Bi on Mg's site in MgO [Fm-3m] was studied in DD-RSH-CAM, where its distance between Bi and its nearest neighbor O in the -2 charge state equals 2.19 Å and its off-centre displacement of the Bi atom at charge -2 equals 0.55 Å.